DFT results

[r²SCAN+rVV10//rev-vdW-DF2] solid La(C12H19N2)3 (C12H19N2 has SMILES CC(C)N=C(C#CC1CC1)[N-]C(C)C), molecular crystal, P-1, Z = 2 per primitive cell, hypothetical packing taken from the Ho analogue, ordered model of a disordered structure (remark: the same calculation in rev-vdW-DF2 missed its lab check on differences between like compounds): static sublimation energy without vibrational contributions = 202.9 kJ/mol, ΔH_sub(298 K) estimated as ΔE_static − 2RT = 197.9 kJ/mol
[r²SCAN+rVV10//rev-vdW-DF2] solid Rh(C9H15O2)3 (C9H15O2 has SMILES CCCCC(C(C)=O)=C(C)[O-]), molecular crystal, sp. gr. P-1, Z(primitive) = 2, assumed isotypic with the Co analogue (remark: the same calculation in rev-vdW-DF2 missed its lab check on differences between like compounds): static sublimation energy without vibrational contributions = 211.4 kJ/mol, ΔH_sub(298 K) estimated as ΔE_static − 2RT = 206.4 kJ/mol
[rev-vdW-DF2] solid Sn(C5H8NS2)(tBu)2Cl (C5H8NS2 has SMILES S=C([S-])N1CCCC1), molecular crystal, space group P21/c, 8 formula units per primitive cell, an ordered model of a disordered crystal (remark: this method missed its lab check on differences between like compounds; this functional's sublimation energies depend on the pseudopotentials): static sublimation energy without vibrational contributions = 137.9 kJ/mol, ΔH_sub(298 K) estimated as ΔE_static − 2RT = 132.9 kJ/mol, energy required to separate the crystal into isolated molecules frozen at their crystal geometry = 143.3 kJ/mol, intramolecular energy change on going from the crystal conformation to the relaxed gas-phase conformation = -5.4 kJ/mol
[r²SCAN+rVV10//rev-vdW-DF2] the sublimation In2(C8H15N2)2(Et)4(s) → In2(C8H15N2)2(Et)4(g) (C8H15N2 has SMILES CCC(C)N=C1CCC[N-]1), molecular crystal, space group P21/c, 2 formula units per primitive cell, hypothetical packing copied from the Al analogue (remark: the same calculation in rev-vdW-DF2 missed its lab check on differences between like compounds; the real compound may be bridged, and far less volatile): static sublimation energy without vibrational contributions = 172.2 kJ/mol, ΔH_sub(298 K) estimated as ΔE_static − 2RT = 167.3 kJ/mol
[PBE0-D4//rev-vdW-DF2] solid Pb(C4H10NS)2 (SMILES of C4H10NS: CN(C)CC[S-]), molecular lattice, space group P212121, primitive-cell Z = 4 (remark: the same calculation in rev-vdW-DF2 missed its lab check on differences between like compounds): static sublimation energy without vibrational contributions = 121.6 kJ/mol, enthalpy of sublimation at 298 K = 118.0 kJ/mol, D4 vdW part of the vibrationless sublimation energy = 113.8 kJ/mol
[PBE0-D4//rev-vdW-DF2] solid In(C13H25N2)(C4H9)2 (C13H25N2 has SMILES CC(=CC(C)=NC(C)(C)C)[N-]C(C)(C)C, C4H9 has SMILES [CH2-]C(C)C), molecular crystal, sp. gr. P21/c, Z(primitive) = 4, assumed isotypic with the Al analogue (remark: the same calculation in rev-vdW-DF2 missed its lab check on differences between like compounds): static sublimation energy without vibrational contributions = 110.6 kJ/mol, ΔH_sub(298 K) estimated as ΔE_static − 2RT = 105.7 kJ/mol, D4 vdW part of the vibrationless sublimation energy = 132.9 kJ/mol
[r²SCAN-D4//rev-vdW-DF2] crystal of Cr(C4H6)(CO)4 (C4H6, SMILES C=CC=C), P-1 phase, molecular solid, 2 formula units in each primitive cell (remark: the same calculation in rev-vdW-DF2 missed its lab check on differences between like compounds): static sublimation energy without vibrational contributions = 84.2 kJ/mol, enthalpy of sublimation at 298 K = 78.6 kJ/mol, D4 vdW part of the vibrationless sublimation energy = 46.8 kJ/mol
[PBE0-D4//rev-vdW-DF2] sublimation Zn2(C6H19N4Si)2(hmds)2(s) → Zn2(C6H19N4Si)2(hmds)2(g) (C6H19N4Si has SMILES CN(C)[Si]([NH-])(N(C)C)N(C)C), P21/c phase, molecular solid, 2 formula units in each primitive cell (remark: the same calculation in rev-vdW-DF2 missed its lab check on differences between like compounds): static sublimation energy without vibrational contributions = 159.3 kJ/mol, ΔH_sub(298 K) estimated as ΔE_static − 2RT = 154.3 kJ/mol, D4 vdW part of the vibrationless sublimation energy = 200.2 kJ/mol
[rev-vdW-DF2] solid Co(C7H9N)2(hfac)2 (C7H9N has SMILES CCc1ccncc1), molecular crystal, SG P21/c, 2 f.u./primitive cell, disordered structure treated as ordered (remark: this method missed its lab check on differences between like compounds; this functional's sublimation energies depend on the pseudopotentials): static sublimation energy without vibrational contributions = 165.5 kJ/mol, ΔH_sub(298 K) estimated as ΔE_static − 2RT = 160.6 kJ/mol, energy required to separate the crystal into isolated molecules frozen at their crystal geometry = 181.9 kJ/mol, intramolecular energy change on going from the crystal conformation to the relaxed gas-phase conformation = -16.3 kJ/mol
[rev-vdW-DF2] solid C6H18AsCl2NSi2 (SMILES C[Si](C)(C)N([As](Cl)Cl)[Si](C)(C)C), P-1 phase, molecular solid, 2 formula units in each primitive cell (remark: this method missed its lab check on differences between like compounds; this functional's sublimation energies depend on the pseudopotentials): static sublimation energy without vibrational contributions = 98.3 kJ/mol, enthalpy of sublimation at 298 K = 94.6 kJ/mol, energy required to separate the crystal into isolated molecules frozen at their crystal geometry = 103.7 kJ/mol, intramolecular energy change on going from the crystal conformation to the relaxed gas-phase conformation = -5.5 kJ/mol
[rev-vdW-DF2] solid C7H20BNOSi (SMILES [BH3-][N+]1([Si](C)(C)C)CCOCC1), P21/c phase, molecular solid, 4 formula units in each primitive cell (remark: this method missed its lab check on differences between like compounds; this functional's sublimation energies depend on the pseudopotentials): static sublimation energy without vibrational contributions = 107.7 kJ/mol, enthalpy of sublimation at 298 K = 102.3 kJ/mol, energy required to separate the crystal into isolated molecules frozen at their crystal geometry = 110.2 kJ/mol, intramolecular energy change on going from the crystal conformation to the relaxed gas-phase conformation = -2.6 kJ/mol
[PBE0-D4//rev-vdW-DF2] solid Zr(C6H6NO)2(OtBu)2 (C6H6NO has SMILES [O-]Cc1ccccn1), molecular crystal, sp. gr. P21/c, Z(primitive) = 8, assumed isotypic with the Ti analogue (remark: the same calculation in rev-vdW-DF2 missed its lab check on differences between like compounds): static sublimation energy without vibrational contributions = 140.1 kJ/mol, ΔH_sub(298 K) estimated as ΔE_static − 2RT = 135.1 kJ/mol, D4 vdW part of the vibrationless sublimation energy = 135.5 kJ/mol
[PBE0-D4//rev-vdW-DF2] solid C7H16BN (SMILES [BH3-][N+]12CCC(CC1)CC2), molecular lattice, space group P213, primitive-cell Z = 4 (remark: the same calculation in rev-vdW-DF2 missed its lab check on differences between like compounds): static sublimation energy without vibrational contributions = 84.1 kJ/mol, enthalpy of sublimation at 298 K = 78.9 kJ/mol, D4 vdW part of the vibrationless sublimation energy = 65.1 kJ/mol
[rev-vdW-DF2] solid Zr(C5H9N2)4 (C5H9N2 has SMILES CC(=N)C=C(C)[NH-]), P21/c phase, molecular solid, 8 formula units in each primitive cell (remark: this method missed its lab check on differences between like compounds; this functional's sublimation energies depend on the pseudopotentials): static sublimation energy without vibrational contributions = 168.2 kJ/mol, ΔH_sub(298 K) estimated as ΔE_static − 2RT = 163.3 kJ/mol, energy required to separate the crystal into isolated molecules frozen at their crystal geometry = 178.4 kJ/mol, intramolecular energy change on going from the crystal conformation to the relaxed gas-phase conformation = -10.2 kJ/mol
[r²SCAN-D4//rev-vdW-DF2] solid Fe(C11H16N)2, molecular crystal, space group P21212, 2 formula units per primitive cell (remark: the same calculation in rev-vdW-DF2 missed its lab check on differences between like compounds): static sublimation energy without vibrational contributions = 118.8 kJ/mol, enthalpy of sublimation at 298 K = 115.3 kJ/mol, D4 vdW part of the vibrationless sublimation energy = 83.3 kJ/mol
[r²SCAN+rVV10//rev-vdW-DF2] solid W(C9H14N2)(CO)5 (C9H14N2 has SMILES C=CCN1[C-]=[N+](CC=C)CC1), P21/c phase, molecular solid, 4 formula units in each primitive cell (remark: the same calculation in rev-vdW-DF2 missed its lab check on differences between like compounds): static sublimation energy without vibrational contributions = 140.8 kJ/mol, enthalpy of sublimation at 298 K = 135.6 kJ/mol
[PBE0-D4//rev-vdW-DF2] solid Ho(C5H4SiMe3)3 (C5H4SiMe3 has SMILES C[Si](C)(C)c1cc[cH-]c1), molecular crystal, space group Pbca, Z = 8 (remark: the same calculation in rev-vdW-DF2 missed its lab check on differences between like compounds): static sublimation energy without vibrational contributions = 132.9 kJ/mol, ΔH_sub(298 K) estimated as ΔE_static − 2RT = 127.9 kJ/mol, D4 vdW part of the vibrationless sublimation energy = 154.9 kJ/mol
[PBE0-D4//rev-vdW-DF2] sublimation of Dy(C5H5)2Cl, chain structure, space group P212121, 4 formula units per primitive cell (remark: the same calculation in rev-vdW-DF2 missed its lab check on differences between like compounds): static sublimation energy without vibrational contributions = 170.8 kJ/mol, enthalpy of sublimation at 298 K = 164.1 kJ/mol, D4 vdW part of the vibrationless sublimation energy = 88.4 kJ/mol
[r²SCAN-D4//rev-vdW-DF2] solid Re(C9H18N)O3 (C9H18N has SMILES CC1(C)CCCC(C)(C)[N-]1), molecular crystal, space group Pnma, Z = 4 (remark: the same calculation in rev-vdW-DF2 missed its lab check on differences between like compounds): static sublimation energy without vibrational contributions = 104.8 kJ/mol, enthalpy of sublimation at 298 K = 100.4 kJ/mol, D4 vdW part of the vibrationless sublimation energy = 59.2 kJ/mol
[PBE0-D4//rev-vdW-DF2] sublimation 1/2 Mg2(C8H11N2)2(tBu)2(s) → MgC12H20N2(g) (C8H11N2 has SMILES CC(C)N=Cc1ccc[n-]1), crystalline molecular solid, P-1 symmetry, primitive-cell Z = 1 (remark: the same calculation in rev-vdW-DF2 missed its lab check on differences between like compounds): static sublimation energy without vibrational contributions = 133.8 kJ/mol, enthalpy of sublimation at 298 K = 129.7 kJ/mol
[r²SCAN+rVV10//rev-vdW-DF2] solid Cr(C13H16)(CO)3 (C13H16 has SMILES C1=CC(Cc2ccccc2)CCC1), P21/c phase, molecular solid, 4 formula units in each primitive cell (remark: the same calculation in rev-vdW-DF2 missed its lab check on differences between like compounds): static sublimation energy without vibrational contributions = 144.6 kJ/mol, ΔH_sub(298 K) estimated as ΔE_static − 2RT = 139.6 kJ/mol
[rev-vdW-DF2] solid C3H6NSb (SMILES [CH3][Sb]([CH3])[C]#N), C2/c phase, molecular solid, 4 formula units in each primitive cell (remark: this method missed its lab check on differences between like compounds; this functional's sublimation energies depend on the pseudopotentials): static sublimation energy without vibrational contributions = 88.5 kJ/mol, enthalpy of sublimation at 298 K = 84.0 kJ/mol, energy required to separate the crystal into isolated molecules frozen at their crystal geometry = 97.5 kJ/mol, intramolecular energy change on going from the crystal conformation to the relaxed gas-phase conformation = -9.0 kJ/mol
[rev-vdW-DF2] solid Cr(C4H7)(C5H5)(CO)2 (C4H7 has SMILES C=C([CH2-])C), P21/c phase, molecular solid, 4 formula units in each primitive cell (remark: this method missed its lab check on differences between like compounds; this functional's sublimation energies depend on the pseudopotentials): static sublimation energy without vibrational contributions = 101.0 kJ/mol, enthalpy of sublimation at 298 K = 94.8 kJ/mol, energy required to separate the crystal into isolated molecules frozen at their crystal geometry = 103.6 kJ/mol, intramolecular energy change on going from the crystal conformation to the relaxed gas-phase conformation = -2.6 kJ/mol
[r²SCAN+rVV10//rev-vdW-DF2] solid CaMg(hmds)4, molecular crystal, SG P-1, 2 f.u./primitive cell, disordered structure treated as ordered (remark: the same calculation in rev-vdW-DF2 missed its lab check on differences between like compounds): static sublimation energy without vibrational contributions = 172.3 kJ/mol, ΔH_sub(298 K) estimated as ΔE_static − 2RT = 167.4 kJ/mol
[PBE0-D4//rev-vdW-DF2] sublimation 1/2 Co2(C8H17N2)4(s) → CoC16H34N4(g) (C8H17N2 has SMILES CC[N-]C(C)=NC(C)(C)C), P21/c phase, molecular solid, 4 formula units in each primitive cell (remark: the same calculation in rev-vdW-DF2 missed its lab check on differences between like compounds): static sublimation energy without vibrational contributions = 113.8 kJ/mol, ΔH_sub(298 K) estimated as ΔE_static − 2RT = 108.8 kJ/mol
[r²SCAN-D4//rev-vdW-DF2] solid Cr(C15H39N4Si3) (C15H39N4Si3 has SMILES C[Si](C)(C)[N-]CCN(CC[N-][Si](C)(C)C)CC[N-][Si](C)(C)C), P21/c phase, molecular solid, 4 formula units in each primitive cell (remark: the same calculation in rev-vdW-DF2 missed its lab check on differences between like compounds): static sublimation energy without vibrational contributions = 105.1 kJ/mol, ΔH_sub(298 K) estimated as ΔE_static − 2RT = 100.1 kJ/mol, D4 vdW part of the vibrationless sublimation energy = 84.2 kJ/mol
[rev-vdW-DF2] solid Pt(C9H12F6NO2)2 (C9H12F6NO2 has SMILES COCCN=C(C)CC([O-])(C(F)(F)F)C(F)(F)F), molecular crystal, space group P-1, 1 formula unit per primitive cell, hypothetical packing copied from the Pd analogue (remark: this method missed its lab check on differences between like compounds; this functional's sublimation energies depend on the pseudopotentials): static sublimation energy without vibrational contributions = 165.7 kJ/mol, enthalpy of sublimation at 298 K = 159.9 kJ/mol, energy required to separate the crystal into isolated molecules frozen at their crystal geometry = 176.9 kJ/mol, intramolecular energy change on going from the crystal conformation to the relaxed gas-phase conformation = -11.2 kJ/mol
[r²SCAN-D4//rev-vdW-DF2] solid Fe(C16H28P)2 (C16H28P has SMILES CCCc1[p-]c(CCC)c(CCC)c1CCC), molecular crystal, SG P21/c, 4 f.u./primitive cell, disordered structure treated as ordered (remark: the same calculation in rev-vdW-DF2 missed its lab check on differences between like compounds): static sublimation energy without vibrational contributions = 154.3 kJ/mol, ΔH_sub(298 K) estimated as ΔE_static − 2RT = 149.3 kJ/mol, D4 vdW part of the vibrationless sublimation energy = 116.1 kJ/mol
[r²SCAN-D4//rev-vdW-DF2] solid Ca(C5Me5)2(C4H10O) (C4H10O has SMILES CCOCC), molecular crystal, space group P212121, 4 formula units per primitive cell, hypothetical packing copied from the Sr analogue, an ordered model of a disordered crystal (remark: the same calculation in rev-vdW-DF2 missed its lab check on differences between like compounds): static sublimation energy without vibrational contributions = 127.5 kJ/mol, ΔH_sub(298 K) estimated as ΔE_static − 2RT = 122.5 kJ/mol, D4 vdW part of the vibrationless sublimation energy = 81.2 kJ/mol
[r²SCAN+rVV10//rev-vdW-DF2] solid Fe(C17H23)2 (C17H23 has SMILES CC(C)(C)c1c[c-](C(C)(C)C)c2ccccc12), P21/c phase, molecular solid, 4 formula units in each primitive cell (remark: the same calculation in rev-vdW-DF2 missed its lab check on differences between like compounds): static sublimation energy without vibrational contributions = 156.8 kJ/mol, ΔH_sub(298 K) estimated as ΔE_static − 2RT = 151.9 kJ/mol
[rev-vdW-DF2] solid Lu(hmds)(C5Me5)2, molecular crystal, sp. gr. P-3, Z(primitive) = 6, assumed isotypic with the La analogue (remark: this method missed its lab check on differences between like compounds; this functional's sublimation energies depend on the pseudopotentials): static sublimation energy without vibrational contributions = 147.0 kJ/mol, ΔH_sub(298 K) estimated as ΔE_static − 2RT = 142.0 kJ/mol, energy required to separate the crystal into isolated molecules frozen at their crystal geometry = 155.7 kJ/mol, intramolecular energy change on going from the crystal conformation to the relaxed gas-phase conformation = -8.7 kJ/mol
[r²SCAN-D4//rev-vdW-DF2] sublimation In2(C2H6NO)2(Et)4(s) → In2(C2H6NO)2(Et)4(g) (C2H6NO has SMILES NCC[O-]), molecular crystal, sp. gr. P21/c, Z(primitive) = 2, assumed isotypic with the Al analogue (remark: the same calculation in rev-vdW-DF2 missed its lab check on differences between like compounds): static sublimation energy without vibrational contributions = 119.8 kJ/mol, enthalpy of sublimation at 298 K = 116.2 kJ/mol, D4 vdW part of the vibrationless sublimation energy = 70.3 kJ/mol